First-principles data

bixbyite Lu2O3, Lu self-interstitial (Lu_{i}) | r²SCAN with HSE06 band edges (remark: further charges may be stable) | (3+/2+) charge transition level above the VBM 3.80 eV | (3+/2+) charge transition level below the CBM 1.56 eV | (2+/+) charge transition level above the VBM 4.42 eV | (2+/+) charge transition level below the CBM 0.94 eV | (+/0) charge transition level above the VBM 5.32 eV | (+/0) charge transition level below the CBM 0.04 eV
AcFS [P4/nmm], F vacancy (V_{F}) | r²SCAN with HSE06 band edges | number of unpaired electrons (q = +1) 0.00 | number of unpaired electrons (q = 0) 1
ordered Mg0.75Cd0.25Se [P-43m], (110) facet, MgCdSe2-terminated, with Mg2Se2 beneath, from the bulk band edges | r²SCAN+rVV10 | electron affinity (EA) 3.95 eV
Zr3.75Sc1.25Si3 [P63/mcm], randomly mixed alloy | r2SCAN meta-GGA | cell volume per atom 19.3 Å^3/atom
LaSAt [R-3m] | r²SCAN+rVV10 | cell volume per atom 36.3 Å^3/atom
Y3ScO6 [R-3], Zr on Y's site | DD-RSH-CAM | emission bandwidth at room temperature for hole capture by a center of charge 0 0.74 eV
A15 SbV3 [Pm-3n], (100) facet, V2Sb-terminated, with V beneath and, on the other side, V-terminated, with V2Sb beneath | r2SCAN meta-GGA | surface energy γ̄ (mean of top and bottom surfaces) 2.30 J m⁻² | mean direction-averaged surface stress (tensile positive) 1.7 N/m
Al4TiO8 [C2/m], Si on Al's site, site 4i at 0.46 0 0.29, in the growth that favours it most | r²SCAN with HSE06 band edges (remark: further charges may be stable; Its formation energy is below zero at every Fermi level, so either the crystal takes up this defect in bulk, or a competing phase that would limit it isn't listed) | formation energy (EF = Eg/2) -1.27 eV
CdCu2S2SiTe2 [Fmm2], H interstitial defect (H_{i}) | HSE06 hybrid DFT | (+/-) charge transition level above the VBM 0.66 eV | (+/-) charge transition level below the CBM 0.51 eV
Lu2O6W [P2/c], (10-1) facet, terminated by 2 O, with W beneath, from the bulk band edges | r2SCAN meta-GGA | ionization potential 7.87 eV
scheelite-type NaO4Re, (112) facet, O-terminated, with O, O and O beneath | r2SCAN meta-GGA | E_surf 0.23 J m⁻²
ordered Cd0.2Zn0.8Se [R3m], Cd-site In (In_{Cd}), at the chemical potential limit most favorable to the defect | r²SCAN with HSE06 band edges | E_form at the VBM (q = +1) -1.16 eV | E_form at the VBM (q = 0) 0.72 eV | E_form at the VBM (q = -1) 3.14 eV
4H-CSi [P63mc], B–Ge complex (B_{C}–Ge_{Si}) | r2SCAN meta-GGA | pair binding energy for B_{C}^{+} + Ge_{Si}^{0} -> (B_{C}-Ge_{Si})^{+} (isolated defects minus complex) 0.20 eV | pair binding energy for B_{C}^{0} + Ge_{Si}^{0} -> (B_{C}-Ge_{Si})^{0} (isolated defects minus complex) 0.19 eV | pair binding energy for B_{C}^{-} + Ge_{Si}^{0} -> (B_{C}-Ge_{Si})^{-} (isolated defects minus complex) 0.17 eV
Te6Zr5 [P-3m1], one tellurium and one zirconium atom with their lattice sites swapped, charge: 0 | r²SCAN+rVV10 (remark: ends as another defect, in which an exchanged atom lies far from the site that it was given) | energy required to interchange two atoms on nearby lattice sites 3.29 eV
anatase O2Ti [I41/amd], Mn interstitial defect (Mn_{i}), at the chemical potential limit most favorable to the defect | r²SCAN with HSE06 band edges (remark: further charges may be stable) | E_form at the VBM (q = +7) -11.78 eV | E_form at the VBM (q = +6) -12.22 eV | E_form at the VBM (q = +5) -11.80 eV | E_form at the VBM (q = +4) -10.77 eV | E_form at the VBM (q = +3) -9.14 eV | E_form at the VBM (q = +2) -5.73 eV
Sr7Hf(BO3)6 [R-3], N on O's site, site 18f at 0.04 0.16 0.38 | r²SCAN with HSE06 band edges | PL FWHM (300 K, electron capture, initial charge 0) 0.76 eV